Simulation summary

Within LDA, NaLiK₂S₂ in C2, no. 5 is found to have an atomic volume of 23.8 Å³ per atom.